Simulation summary

When NaMg7C12 [P-1, triclinic] (well-separated dopants) is calculated with HSE06 hybrid DFT (remark: doubtful: the run may have ended in a false, metastable or unconverged electronic or spin state), the calculated electronic gap between occupied and empty levels is 0.000 eV.